Calculated properties

At the r²SCAN level, Cu in dilute solid solution in VFe3B4 (Pmmn, no. 59) shows a solution energy of Cu of 1.14 eV, a solution enthalpy ΔH_sol of Cu at the solid solubility limit of 1.14 eV, a lattice volume change per dissolved copper atom of 0.6 Å³ and a solution enthalpy difference (at saturation minus from the element) of 0.00 eV.